Simulation summary

| crystal | system | functional | remark | result |
|---|---|---|---|---|
| clean β-Si3N4(0001) slab | surface N atom (bonded to 2 Si, and to O of the adsorbate; 0.3 Å below the adsorbate-free surface's top heavy atom) beside intact adsorbed O2, coverage 0.67 per nm² | PBEsol ΔSCF on r²SCAN+rVV10 geometries | its lab check passed, but had no case like this; the surface is metastable, as it has a lower form; at best metastable, as a reacted form is lower | N 1s XPS binding energy referred to the vacuum level of the surface before adsorption and calibrated to a single measured peak 405.30 eV; ΔE_B(N 1s) relative to the substrate line 2.49 eV |
| α-cristobalite SiO2(101) with 4.9 single silanols per nm² | N atom (in a molecule with no bond to the surface; bonded to H and 2 C; donating an H bond to O) of intact adsorbed pyrrole, coverage 0.61 per nm² | HSE06 ΔSCF on r²SCAN+rVV10 geometries | its lab check passed, but had no case like this | N 1s XPS binding energy referred to the vacuum level of the surface before adsorption and calibrated to a single measured peak 405.74 eV |